First-principles data

| Crystal | Case | Theory | Remark | Result |
|---|---|---|---|---|
| amorphous GeSe2 | one Kr atom, at one cell's lowest site, centred 3.34 Å from the nearest atom of the undisturbed glass, closest contact Kr to Se 3.67 Å, at rest | r²SCAN+rVV10 | a learned potential made the glass | largest harmonic wavenumber of the guest species with the host immobilized 70 1/cm; guest harm. vib. freq. (2nd highest, glass fixed) 40 1/cm; guest harm. vib. freq. (3rd highest, glass fixed) 40 1/cm |
| a-TiSi₂O₆ | one NH3 molecule, most stable site in a single supercell, center 2.42 Å from the nearest unperturbed host atom, shortest guest–host distance d(H–O) = 2.17 Å, static | r²SCAN+rVV10 | a learned potential made the glass; bonds of the glass change | largest harmonic wavenumber of the guest species with the host immobilized 3520 1/cm; guest harm. vib. freq. (2nd highest, glass fixed) 3500 1/cm; guest harm. vib. freq. (3rd highest, glass fixed) 3390 1/cm; 4th highest harmonic eigenfrequency of the guest with the glass immobilised 1630 1/cm; 5th highest harmonic eigenfrequency of the guest with the glass immobilised 1610 1/cm; 6th highest harmonic eigenfrequency of the guest with the glass immobilised 1230 1/cm |
| a-GeS₂ | one Cl2 molecule, saddle-point configuration at one amorphous cell's bottleneck, nearest atom 1.77 Å from the bottleneck center in the gas-free matrix, minimum penetrant–matrix distance Cl–S 3.04 Å | r²SCAN+rVV10 | a learned potential made the glass; for the intact gas, which may also react with the glass; the gas reacts beyond the saddle; the barrier is only a lower bound for its path | largest harmonic wavenumber of the guest species with the host immobilized 500 1/cm; guest harm. vib. freq. (2nd highest, glass fixed) 150 1/cm; guest harm. vib. freq. (3rd highest, glass fixed) 110 1/cm; 4th highest harmonic eigenfrequency of the guest with the glass immobilised 100 1/cm; 5th highest harmonic eigenfrequency of the guest with the glass immobilised 50 1/cm |
| a-GeO₂ | one HF molecule, at one cell's bottleneck, in a ring of 9 Ge and 9 O atoms, centred 2.43 Å from the nearest atom of the undisturbed glass, closest contact H to O 1.75 Å, at the transition state | r²SCAN+rVV10 | a learned potential made the glass | largest harmonic wavenumber of the guest species with the host immobilized 3660 1/cm; guest harm. vib. freq. (2nd highest, glass fixed) 630 1/cm; guest harm. vib. freq. (3rd highest, glass fixed) 560 1/cm; 4th highest harmonic eigenfrequency of the guest with the glass immobilised 200 1/cm; 5th highest harmonic eigenfrequency of the guest with the glass immobilised 190 1/cm |
| amorphous organosilicate dielectric (SiCOH) containing one -CH3 group per silicon atom (simulated as Si₂₂C₂₂O₃₃H₆₆) | one Cl2 molecule, saddle-point configuration at one amorphous cell's bottleneck, nearest atom 2.22 Å from the bottleneck center in the gas-free matrix, minimum penetrant–matrix distance Cl–H 2.73 Å | r²SCAN+rVV10 | the glass is a bond-switching model; for the intact gas, which may also react with the glass; what the saddle joins is unconfirmed; the barrier is only a lower bound for its path; a lower path may be missing | largest harmonic wavenumber of the guest species with the host immobilized 550 1/cm; guest harm. vib. freq. (2nd highest, glass fixed) 100 1/cm; guest harm. vib. freq. (3rd highest, glass fixed) 90 1/cm; 4th highest harmonic eigenfrequency of the guest with the glass immobilised 70 1/cm; 5th highest harmonic eigenfrequency of the guest with the glass immobilised 60 1/cm |
| a-La₂Si₂O₇ | one triplet O2 molecule, at one cell's bottleneck, in a ring of 4 La and 4 O atoms, centred 1.38 Å from the nearest atom of the undisturbed glass, closest contact O to O 2.40 Å, at the transition state | r²SCAN+rVV10 | a learned potential made the glass; bonds of the glass change; the search can miss sites where the gas takes an electron or reacts | largest harmonic wavenumber of the guest species with the host immobilized 1420 1/cm; guest harm. vib. freq. (2nd highest, glass fixed) 310 1/cm; guest harm. vib. freq. (3rd highest, glass fixed) 260 1/cm; 4th highest harmonic eigenfrequency of the guest with the glass immobilised 210 1/cm; 5th highest harmonic eigenfrequency of the guest with the glass immobilised 190 1/cm |
| amorphous SiOₓ with x = 1.75 (modelled as Si40O70) | one HF molecule, at one cell's bottleneck, in a ring of 8 Si and 7 O atoms, centred 2.09 Å from the nearest atom of the undisturbed glass, closest contact H to O 1.57 Å, at the transition state | r²SCAN+rVV10 | the glass is a bond-switching model; one of the path's saddles is unconfirmed, so the barrier may be too low | largest harmonic wavenumber of the guest species with the host immobilized 3430 1/cm; guest harm. vib. freq. (2nd highest, glass fixed) 860 1/cm; guest harm. vib. freq. (3rd highest, glass fixed) 650 1/cm; 4th highest harmonic eigenfrequency of the guest with the glass immobilised 330 1/cm; 5th highest harmonic eigenfrequency of the guest with the glass immobilised 180 1/cm |